Task: estimate the r²SCAN result for an In_Hf-La_Hf pair in monoclinic HfO2 (space group P21/c) (remark: the host may rearrange around In_Hf–La_Hf(0)).
Answer: complex binding energy ((In_Hf–La_Hf)⁰ formed from In_Hf⁰ + La_Hf⁰, positive = bound) 0.72 eV